crystal; case; method; remark; Bader charge on O in the ground state [e]; q_Bader(O) with the core hole (hole charge included) [e]; Bader electron gain ΔN of the adsorbate in response to core ionization (overestimates the transferred charge)
hydroxylated m-HfO2(-111) slab with 2.3 singly coordinated and 2.3 bridge-bonded OH groups per nm² of surface; "O atom (in H2O2Zr; bonded to H and Zr, and to Hf of the surface) of the adsorbed product of the step O-H* + O-Zr(OH)3* → (O)2Zr(OH)2* + H2O (earlier: ZrCl4 binds at O-H and loses Cl as HCl, then H2O replaces the grafted group's Cl with OH, releasing HCl (three times)), adsorbed at an areal density of 0.76/nm²"; r2SCAN on r2SCAN+rVV10 geometries; the product may have lower forms; -1.34; -0.85; 0.28